{"compound": "chlorinated α-Al₂O₃(0001) surface with 5.1 nm⁻² terminal Cl and 5.1 nm⁻² bridging OH", "system": "Si atom (in C4H12NSi; bonded to 2 H and N, and to 3 O of the surface) of the adsorbed product of the step O-H* + SiH2(NEt2)2 → O-SiH2(NEt2)* + HNEt2, adsorption density 0.73 nm⁻²", "method": "r2SCAN ΔSCF on r2SCAN+rVV10 geometries", "remark": "its lab check passed, but had no case like this; the product may have lower forms", "Si 2p3/2 core ionization energy (relative to the vacuum level of the surface with no adsorbate, calibrated using one experimental peak) [eV]": 108.60}
{"compound": "interstitially incorporated Ta in amorphous Al₂O₃", "system": "Fermi level at the middle of the band gap", "method": "DD-PBE0 on r2SCAN geometries", "remark": "not checked against measurements; a learned potential made the glass; a higher charge may be more stable", "most stable charge state [e]": 4}
{"compound": "TiSi", "space_group": "Pnma", "system": "Ge migration by the interstitial mechanism, axes b < c < a", "method": "RPBE on r2SCAN geometries", "remark": "not checked against measurements", "migration energy along [010] [eV]": 1.79, "migration barrier in all three dimensions [eV]": 2.07, "dissolution energy of Ge at the rate-limiting saddle point (reference: bulk germanium) [eV]": 5.88, "ΔE (true interstitial − most stable form, on a host atom's site) [eV]": 0.55, "interstitial migration energy E_m along a path that never takes a substitutional site [eV]": 1.24}
{"compound": "amorphous indium gallium zinc oxide with an atomic ratio of In:Ga:Zn = 1:4:1", "system": "metal with a share of the trapped electrons at an O vacancy holding one H (charge -1; with two electrons trapped on metals)", "method": "r2SCAN ΔSCF", "remark": "not checked against measurements; a learned potential made the glass; without the cell's charged background, about 0.2 eV higher per unit of positive charge; some sites may ionize in a larger cell; some sites include a lasting rearrangement of the glass; most sites are probably less stable than at charge +1", "Ga 2p ⟨ΔE_b⟩ over 31 Ga sites (zero at the mean Ga binding energy of the film without defects) [eV]": -0.60, "minimum Ga 2p core-level shift (CLS) across 31 Ga sites, referenced to the mean Ga binding energy in the defect-free film [eV]": -1.32, "XPS binding-energy shift of Ga 2p from the gallium average in the defect-free film (highest value among 31 sites where the probed atom is Ga) [eV]": 0.17, "ΔE_B(Ga 2p) relative to the Ga average in the defect-free film (mean of the 23 sites coordinated to 3 O) [eV]": -0.60, "ΔE_B(Ga 2p) relative to the Ga average in the defect-free film (mean of the 4 sites coordinated to 4 O) [eV]": -0.55, "In 3d ⟨ΔE_b⟩ over 11 In sites (zero at the mean In binding energy of the film without defects) [eV]": -0.60}